According to LAK, orthorhombic ordered Ba₀.₅Sr₀.₅Hf₀.₅Ti₀.₅O₃ in Pmmm (remark: doubtful) has a direction-averaged hole mass m_h (harmonic mean) of 1.298 m0. According to r2SCAN, tetragonal SrTiO3 in I4/mcm (remark: doubtful) has a direction-averaged hole mass m_h (harmonic mean) of 1.422 m0. At the GLLB-SC level, HfZrTi2O8 in I-4 shows a direction-averaged hole mass m_h (harmonic mean) of 2.048 m0. At the PBEsol level, Al2SnO5 in Cmcm (remark: doubtful) shows a direction-averaged hole mass m_h (harmonic mean) of 1.570 m0.